Computed values

| Compound | Space group | System | Functional | Remark | Result |
|---|---|---|---|---|---|
| Ru | Fm-3m | in biaxial tension in (110), equal strains in the plane, free along its normal | r²SCAN | not checked against measurements; in r2SCAN an instability sets in before the peak | theoretical biaxial strength at the first true-stress peak 45.2 GPa; biaxial engineering strain ε$_{peak}$ corresponding to the peak stress 14 %; σ$_{ideal}$/M$_{biaxial}$ 0.064 |
| aluminum arsenide | F$\bar{4}$3m | in biaxial tension in (111), equal strains in the plane, free along its normal | RPBE | not checked against measurements | theoretical biaxial strength at the first true-stress peak 11.9 GPa; biaxial engineering strain ε$_{peak}$ corresponding to the peak stress 20 % |